Computed values

FeAsO₄ (I4₁md) by r2SCAN+U => theoretical minimum direct band gap 1.36 eV
CsRbAg₂(NO₃)₂F₂ (P6̄m2) by r²SCAN => theoretical minimum direct band gap 2.22 eV
ZnZrN₂ (I4₁/amd) by HSE06 => theoretical minimum direct band gap 2.54 eV, theoretical Eg (with SOC) 1.78 eV
AgVNO₅ (P2₁/m) by r2SCAN+U+rVV10 => theoretical minimum direct band gap 0.39 eV
B₅C₂ (C2/c) by HSE06 => theoretical minimum direct band gap 3.97 eV
NaMnFeO3 (P1) by r2SCAN+U => theoretical minimum direct band gap 0.83 eV
Li₂V₃O₅ (P1̄) by r2SCAN+U => theoretical minimum direct band gap 0.66 eV
CuNiCoSnS₄ (P1) by r2SCAN+rVV10 => theoretical minimum direct band gap 0.48 eV
Li2Mn(CO3)2(O2) (P-1) by r2SCANh => theoretical minimum direct band gap 2.35 eV, crystallographic density Dx 2.85 g cm⁻³
Ga₂HfO₅ (P6₃/mmc) by r²SCAN => theoretical minimum direct band gap 2.75 eV
Mn₂Os₂O₇ (I4₁22) by r2SCAN+U => theoretical minimum direct band gap 0.60 eV
BNO4 (P21/c) by HSE06 => theoretical minimum direct band gap 3.50 eV
Ba₃MgMn₆Cu₂As₆Te₂ (Imm2) by HSE06 => theoretical minimum direct band gap 0.35 eV
Sr₂C₂S (R3̄m) by HSE06 => theoretical minimum direct band gap 4.26 eV
Be₄Ge₅Sb₆Te (F4̄3m) by HSEsol => theoretical minimum direct band gap 0.34 eV, crystallographic density Dx 5.45 g cm⁻³, energy relative to competing phases 9 meV atom⁻¹
NaPb₃PmO₅ (Pmma) by r²SCAN (remark: 4f levels left out) => theoretical minimum direct band gap 3.06 eV
SnSiS₃ (C2/m) by HSE06 => theoretical minimum direct band gap 2.23 eV, theoretical Eg (with SOC) 2.03 eV
GaGe₃N₅ (Pm) by r²SCAN => theoretical minimum direct band gap 1.53 eV
PrH₃ (C2/m) by r²SCAN (remark: 4f levels left out) => theoretical minimum direct band gap 0.65 eV
Li₂Sr₁₂Mn₄Ru₃O₂₇ (P3) by r2SCAN+U => theoretical minimum direct band gap 0.19 eV
ThVO₄ (I4₁/amd) by HSE06 => theoretical minimum direct band gap 2.56 eV
Bi₂NiHfO₆ (P2₁/m) by r2SCAN+U+rVV10 => theoretical minimum direct band gap 3.04 eV
Na₄CdO₃ (Cc) by HSE06 => theoretical minimum direct band gap 2.38 eV, theoretical Eg (with SOC) 2.38 eV
BaFe2O4 (R-3m) by HSE06 => theoretical minimum direct band gap 3.27 eV
VO₂F (P1) by r²SCAN => theoretical minimum direct band gap 2.14 eV
CdGe₂VO₆ (R3) by r2SCAN+U => theoretical minimum direct band gap 0.71 eV
InTaF₈ (P2₁/c) by r2SCAN+rVV10 => theoretical minimum direct band gap 5.59 eV
Tl₂Ba₂GeSe₅ (P2₁) by r²SCAN => theoretical minimum direct band gap 1.73 eV
MnS (Ibam) by HSE06 => theoretical minimum direct band gap 3.06 eV
La₂NiSnO₆ (P2₁/c) by HSE06 => theoretical minimum direct band gap 4.81 eV, crystallographic density Dx 7.10 g cm⁻³, energy relative to competing phases 12 meV atom⁻¹
ScTa3N6 (Ia-3) by r2SCANh => theoretical minimum direct band gap 1.17 eV, theoretical Eg (with SOC) 1.03 eV, crystallographic density Dx 9.57 g cm⁻³, energy relative to competing phases 0 meV atom⁻¹
o′-P₂O₅ by HSE06 => theoretical minimum direct band gap 7.25 eV